Simulation summary

r²SCAN+rVV10 gives the reaction O-H* + MoO2Br2 → O-MoO2Br* + HBr at a full inhibitor layer of bis(dimethylamino)dimethylsilane (bound by SiMe2(NMe2)2 + H* → SiC4H12N* + C2H7N; 2.1 per nm²) on amorphous SiO2 with 4.1 OH/nm² (slab cell with a surface area of 1.45 nm²) (remark: an unconfirmed saddle; one patch of a glass that a learned potential made; the slab has a lower form) a reacting H-Br distance at the transition state of 1.53 angstrom, a reacting Mo-O distance at the transition state of 2.04 angstrom, a reacting O-H distance at the transition state of 1.42 angstrom and a reacting Mo-Br distance at the transition state of 3.59 angstrom.